PET-OMat-S (machine-learned potential) run on Al4Cu2MoNb [P-4m2, no. 115] finished: lowest zone-centre optic mode frequency (negative when imaginary) = 102.6 cm^-1
GGA-PBEsol run on Ru3CuAl4 [P4/mmm] finished: lowest zone-centre optic mode frequency (negative when imaginary) = 110.6 cm^-1, phonon-limited basal-plane resistivity at 300 K = 8.322 μΩ-cm, 300 K lattice-scattering resistivity along c = 18.21 μΩ-cm, electron-phonon interaction constant lambda = 0.197, mean free path le of conduction electrons at 300 K = 14.14 nm
rVV10 run on ThOHF [R-3m] finished: lowest zone-centre optic mode frequency (negative when imaginary) = 66.64 cm^-1
SevenNet-0 (machine-learned potential) run on AlInP2 [P-4m2, no. 115] finished: lowest zone-centre optic mode frequency (negative when imaginary) = 60.08 cm^-1
r²SCAN+D3(BJ) run on Mg2SiO4 [Fd-3m] finished: lowest zone-centre optic mode frequency (negative when imaginary) = 213.2 cm^-1, mean electronic dielectric constant ε∞ = 2.896, directionally averaged long-wavelength refractive index = 1.702, birefringence (ne − no) = 0.000 [experiment: Mg2SiO4 (forsterite, Pnma): size of the birefringence 0.035 (at 589 nm); Mg2SiO4 (olivine): refractive index 1.651 (at 589 nm, mean index)]
GGA-PBEsol run on MoNbSi4 [C2/m, no. 12] finished: lowest zone-centre optic mode frequency (negative when imaginary) = 196.1 cm^-1, electron-phonon interaction constant lambda = 0.235, mean free path le of conduction electrons at 300 K = 11.34 nm
vdW-DF3-opt1 run on Ca3InN [Pm-3m] finished: lowest zone-centre optic mode frequency (negative when imaginary) = 107.8 cm^-1
HSE06 run on ZnHg2MgTe4 [P3m1, no. 156], +1.12% [11-20]/[0001] shear strain finished: lowest zone-centre optic mode frequency (negative when imaginary) = 21.15 cm^-1
GGA-PBEsol run on LuAsTe [P4/nmm, no. 129] finished: lowest zone-centre optic mode frequency (negative when imaginary) = 52.12 cm^-1
HSE06+D3(BJ) run on Au3SF2 [Immm, no. 71], +0.8% strain applied along the [100] axis finished: lowest zone-centre optic mode frequency (negative when imaginary) = -90.51 cm^-1
r²SCAN run on CdNi6Ta [P4/mmm, no. 123], in the unit cell of TaNi6In finished: lowest zone-centre optic mode frequency (negative when imaginary) = 109.5 cm^-1
GGA-PBEsol run on LiSe [Cmce, no. 64] finished: lowest zone-centre optic mode frequency (negative when imaginary) = -61.24 cm^-1
PET-OMat-S (machine-learned potential) run on Ba2IrZnO6 [Fm-3m] (remark: not the ground state) finished: lowest zone-centre optic mode frequency (negative when imaginary) = 104.2 cm^-1
HSE06 run on HfScN [P-6m2, no. 187] finished: lowest zone-centre optic mode frequency (negative when imaginary) = 52.34 cm^-1
MACE-MPA-0+D3(BJ) (machine-learned potential) run on Ca5Sr3As4 [C2, no. 5], +3.38% [010]/[001] shear strain finished: lowest zone-centre optic mode frequency (negative when imaginary) = 45.96 cm^-1
HSE06 run on RhCdTlI6 [P312, no. 149] finished: lowest zone-centre optic mode frequency (negative when imaginary) = 14.41 cm^-1
HSE06 run on InTlNa2Br4 [P2/m, no. 10], -1.5% strain applied along the [100] axis finished: lowest zone-centre optic mode frequency (negative when imaginary) = 27.42 cm^-1
r²SCAN+D3(BJ) run on SnZrHfS6 [Cm, no. 8], (001) plane strained biaxially by +1% finished: lowest zone-centre optic mode frequency (negative when imaginary) = 50.78 cm^-1
r²SCAN+D3(BJ)-ATM run on Zn5MgO6 [P-3m1, no. 164], at 3 GPa finished: lowest zone-centre optic mode frequency (negative when imaginary) = 72.26 cm^-1, mean electronic dielectric constant ε∞ = 4.343, directionally averaged long-wavelength refractive index = 2.084, birefringence (ne − no) = -0.018
HSE06 run on Co4IrTa [F-43m, no. 216] (remark: doubtful: the run may have ended in a false, metastable or unconverged electronic or spin state) finished: lowest zone-centre optic mode frequency (negative when imaginary) = -281.5 cm^-1
GGA-PBEsol run on PtAlS2 [R-3m, no. 166] finished: lowest zone-centre optic mode frequency (negative when imaginary) = 112.9 cm^-1
HSE06 run on In3GaSbAs3 [Amm2] finished: lowest zone-centre optic mode frequency (negative when imaginary) = 44.79 cm^-1
GGA-PBEsol run on Sn3SiO8 [Cmmm] finished: lowest zone-centre optic mode frequency (negative when imaginary) = 119.3 cm^-1, direction-averaged lattice contribution to the thermal conductivity at 300 K = 22.89 W m-1 K-1, lattice thermal conductivity (κxx + κyy + κzz)/3 at 300 K with one isotope per element = 23.74 W m-1 K-1
GGA-PBEsol run on Al5GaSb3As3 [P3m1, no. 156] finished: lowest zone-centre optic mode frequency (negative when imaginary) = 33.68 cm^-1, direction-averaged lattice contribution to the thermal conductivity at 300 K = 21.67 W m-1 K-1, basal-plane (⊥ c) lattice thermal conductivity at T = 300 K = 25.48 W m-1 K-1, lattice thermal conductivity (κxx + κyy + κzz)/3 at 300 K with one isotope per element = 21.95 W m-1 K-1